According to DFT-r2SCAN, HfZr2Ir3 (Immm) has a bulk modulus of 205 GPa.

According to DFT-r2SCAN, CaLaFeTaO6 (Pc) has a magnetic moment of 0.00 μB per atom.